First-principles data

Task: estimate the LDA result for rock-salt GaTe.
Answer: density of states within about 0.2 eV of the Fermi level 0.376 states/eV per atom and mean Fermi velocity 12.03 10⁵ m/s

Q: What does HSE06 give for Ti2VSi2C5 [P3m1, trigonal] (with the lattice vectors of NbTi2Si2C5)?
A: The density of states within about 0.2 eV of the Fermi level is 0.186 states/eV per atom, the spin polarisation near the Fermi level is 65.57 % and the largest spin moment on one atom is 0.852 μB.

Task: estimate the WC result for GaCoFeV [F-43m, cubic].
Answer: density of states within about 0.2 eV of the Fermi level 0.806 states/eV per atom, mean Fermi velocity 1.497 10⁵ m/s, spin polarisation near the Fermi level 83.23 % and largest spin moment on one atom 0.556 μB

Q: What does WC give for MnV4 [I4/m, tetragonal]?
A: The density of states within about 0.2 eV of the Fermi level is 1.090 states/eV per atom.

Task: estimate the PBEsol result for W2CrTaC3 [R3m, rhombohedral] (pressure: 12 GPa).
Answer: density of states within about 0.2 eV of the Fermi level 0.516 states/eV per atom

Task: estimate the PBEsol result for RuMn5 [Amm2, orthorhombic].
Answer: density of states within about 0.2 eV of the Fermi level 1.230 states/eV per atom

Task: estimate the EV93 result for In3AgIr2Y3 [P-62m, hexagonal] (pressure: 4 GPa).
Answer: density of states within about 0.2 eV of the Fermi level 0.622 states/eV per atom

Task: estimate the PBEsol result for Zr2Co2Ni [Immm] (-1.6% biaxial strain in the (001) plane).
Answer: density of states within about 0.2 eV of the Fermi level 1.109 states/eV per atom, energy relative to the unstrained cell 5.504 meV/atom and mean in-plane stress, positive in tension -4.058 GPa

Task: estimate the HSEsol result for LaB4C4 [P-6m2, hexagonal].
Answer: density of states within about 0.2 eV of the Fermi level 0.298 states/eV per atom

Task: estimate the BLYP result for CaPt4In2Sn [R-3m].
Answer: density of states within about 0.2 eV of the Fermi level 0.380 states/eV per atom

Q: What does PBEsol+SOC give for Al2Ir3Mn [P-3m1, trigonal] (pressure: 15 GPa)?
A: The density of states within about 0.2 eV of the Fermi level is 0.346 states/eV per atom, the largest spin moment on one atom is 3.287 μB and the largest orbital moment on one atom, in size is 0.077 μB.

Task: estimate the BEEF-vdW result for HNiS2 [Pmn21, orthorhombic].
Answer: density of states within about 0.2 eV of the Fermi level 0.248 states/eV per atom

Q: What does SCAN give for Al4Cu2AgIr [P3m1, trigonal]?
A: The density of states within about 0.2 eV of the Fermi level is 0.226 states/eV per atom.

Q: What does HSE06 give for Co5Y2P2 [P4/mmm, tetragonal] ((001) biaxial strain, ε = -3%)?
A: The density of states within about 0.2 eV of the Fermi level is 0.315 states/eV per atom.

Task: estimate the OFR2 result for RbIrSbO6 [P312] (on the lattice of RbIrAsO6).
Answer: density of states within about 0.2 eV of the Fermi level 0.926 states/eV per atom

Q: What does LDA+SOC give for TiNb2Ge [Cmcm]?
A: The density of states within about 0.2 eV of the Fermi level is 0.784 states/eV per atom.

Q: What does r2SCAN+rVV10 give for TaAg5Zn4 [P4/mmm]?
A: The density of states within about 0.2 eV of the Fermi level is 0.350 states/eV per atom.

Q: What does r2SCAN give for Pd7Hf [Fm-3m, cubic] (pressure: 3 GPa)?
A: The density of states within about 0.2 eV of the Fermi level is 0.795 states/eV per atom.

Task: estimate the HSE12 result for Al5Ag2Ti [I4/mmm, tetragonal].
Answer: density of states within about 0.2 eV of the Fermi level 0.180 states/eV per atom

Q: What does OFR2 give for Zn6CuMn [P4/mmm, tetragonal] ((001) biaxial strain, ε = +2%)?
A: The density of states within about 0.2 eV of the Fermi level is 0.316 states/eV per atom, the spin polarisation near the Fermi level is -20.14 % and the largest spin moment on one atom is 3.181 μB.

When unstrained Pt3V (phase not stated) is measured, the ordered moment is 1 μB (for V, 1.7 K, atomically ordered).
Q: What does PBEsol+SOC give for L12 Pt3V ((001) biaxial strain, ε = +3%)?
A: The density of states within about 0.2 eV of the Fermi level is 1.103 states/eV per atom, the largest spin moment on one atom is 1.383 μB and the largest orbital moment on one atom, in size is 0.038 μB.

Q: What does PBEsol give for ordered Sr2.5Ca0.5Li2 [P4/mmm, tetragonal] (with the lattice vectors of Sr5CaMg4)?
A: The density of states within about 0.2 eV of the Fermi level is 1.031 states/eV per atom.

Q: What does r2SCAN give for GaV4GeC2 [P-6m2, hexagonal]?
A: The density of states within about 0.2 eV of the Fermi level is 0.507 states/eV per atom.

Q: What does WC give for Y2Au5P2 [P4/mmm]?
A: The density of states within about 0.2 eV of the Fermi level is 0.452 states/eV per atom.